First-principles data

r2SCAN meta-GGA run on magnesium carbonate in P321, -1% uniaxial deformation along [0001] finished: strain energy = 0.584 meV per atom, uniaxial tensile stress (negative in compression) = -1.590 GPa
SevenNet-l3i5 (machine-learned potential) run on Ge4Se4SnTe in R3m, biaxially strained by +0.75% in the (0001) plane finished: strain energy = 0.547 meV per atom, average in-plane normal stress (+ tensile, − compressive) = 0.458 GPa
GFN1-xTB (tight binding) run on CuAu-ordered AlAs2Ga in P-4m2, -2.25% biaxial strain in (100), no Poisson relaxation finished: strain energy = 11.10 meV per atom, average in-plane normal stress (+ tensile, − compressive) = -3.662 GPa
rigid-ion Morse (force field) run on Mg3O4Zn in P-6m2, +2% uniaxial deformation along [11-20] finished: strain energy = 0.673 meV per atom, uniaxial tensile stress (negative in compression) = 0.942 GPa